r2SCAN+rVV10//rev-vdW-DF2 predicts that the reaction MoCl5* → MoCl4* + Cl* on Si-terminated hexagonal MoSi2(10-11) (remark: the same calculation in rev-vdW-DF2 missed its lab check; the surface itself rearranges; it probably has a faster way to split) has a transition-state energy relative to the adsorbed reactant of 0.33 eV and an E_TS relative to the gas-phase reactant of -3.15 eV.